Simulation summary

L10 AuCu (space group P4/mmm)
functional: DFT-PBEsol
density of electronic states g(E) within roughly 0.2 eV on either side of the Fermi level: 0.293 states/eV per atom
ħω_p (directional average): 8.841 eV
ħω_p,ab: 8.979 eV
unscreened plasma frequency along c: 8.559 eV
direction-averaged resistivity scaling figure of merit (ρ0λ): 7.743 10⁻¹⁶ Ω m²
product of resistivity and electron mean free path in the ab plane: 7.359 10⁻¹⁶ Ω m²

Pt₂Pd₃Ge₂Si₃ (space group P3m1, No. 156)
functional: DFT-PBEsol
density of electronic states g(E) within roughly 0.2 eV on either side of the Fermi level: 0.398 states/eV per atom